Computed values

## Ba₂F₈LiNOTh₂(001) surface in I4̄m2, tetragonal
band alignment in G0W0 (on r2SCAN's bands) results
ionisation potential of the most stable crystal face from one-shot GW: 6.97 eV
E_vac − E_CBM (G_0W_0): 0.88 eV

## As₆Ge₄O₂₅Sn in R3̄, rhombohedral
r2SCAN+rVV10 results
mean atomic volume: 14.5 Å³ per atom

## monoclinic strontium dicarbide
r²SCAN results
bulk modulus K: 48 GPa

## Au₂Cd₄Hg₂Pd₃ in Cmmm, orthorhombic
GGA-PBEsol results
enthalpy of formation: -0.26 eV/atom

## Al₄As₇In₄Sb in P2, monoclinic
r2SCAN+rVV10 results
bulk modulus K: 66 GPa

## Al₇GaLa₇O₂₄Pb in R3, rhombohedral
r2SCANh results
calculated band-gap energy: 1.48 eV

## AuC₃V₄ in P6₃/mmc, hexagonal
r²SCAN results
net magnetic moment μ: 0.00 μB/atom

## Cs2PdTe2 in Immm
a fit to the RPA's screening (on r2SCAN's bands) results
screening parameter: 1.14 Å⁻¹